DFT results

hydrogen-passivated silicon (111) surface, reaction GeCl2(g) + H* → GeHCl2* (insertion in a surface bond) at a surface Si atom, 1.15 nm² surface cell / r2SCAN+rVV10 / product-state bond length of the newly formed Ge–Si bond: 2.39 Å / product-state bond length of the newly formed Ge–H bond: 1.53 Å